Calculations on a palladium atom occupying a cobalt lattice site in fluorite-type cobalt disilicide (#225) (on 1 of 8 sublattice sites) with r2SCAN meta-GGA yield a density of states within about 0.4 eV of the Fermi level of 0.295 states/eV per atom.
With WC, we obtain for a (010) slab of AlMn$_2$SbY$_2$ (#38) (7.9 Å thick layer) a work function of 3.43 eV.
With PBE+D3(BJ), we obtain for an atomically thin sheet of HfSe$_4$Ti (#12) (2 layers thick) (remark: doubtful) a density of states within about 0.2 eV of the Fermi level of 0.164 states/eV per atom.
Calculations on the (101) surface of SnSi2 (I41/amd) (12.0 Å film, hydrogen-capped) with PBE0 yield a calculated band gap of 1.86 eV.
With r2SCAN meta-GGA, we obtain for a (001) slab of CZn$_2$ (#136) (6.6 Å thick layer) a surface energy of 1.37 J/m².
Calculations on Al$_3$N$_5$ScY (#44) with GGA-PBE yield a volume of 10.6 Å³ per atom.
Experiment gives TiN (Fm-3m) a work function of 3.74 eV. Calculations on a (001) slab of titanium mononitride (8.5 Å thick layer) with GGA-PBE yield a work function of 2.78 eV.
With PBE0@PBE, we obtain for a mercury atom occupying a boron lattice site in kotoite-type B$_2$Mg$_3$O$_6$ (12.5% Hg doping) a calculated widest gap near the Fermi level of 3.864 eV, a calculated gap between filled and empty levels of 2.658 eV, a net spin moment of the cell of 1 μB and a largest spin moment on one atom of 0.295 μB.
With DFT-LDA, we obtain for an atomically thin sheet of berndtite (tin(IV) sulfide) (#164) (3 layers thick) a cleavage energy of 0.17 J/m².
With DFT-LDA, we obtain for a (110) slab of B$_2$Fe$_3$Mn (#42) (3.5 Å thick layer) a mean distance to the nearest neighbour of 1.973 Å, a distance between the film's outermost nuclei of 2.548 Å and a shortest distance between two atoms of 1.824 Å.
Calculations on an atomically thin sheet of AsBi$_3$Sb$_2$Se$_3$Te$_6$ with rVV10 (remark: doubtful: it includes the strain energy of another functional's geometry) yield an energy of mixing from BiSbSeTe2 and BiAsSeTe2 as such sheets of 8.375 meV/atom.
With GGA-PBEsol, we obtain for a (100) slab of Co$_6$Ru (#12) (7.8 Å thick layer) a net magnetic moment of 1.42 μB per atom.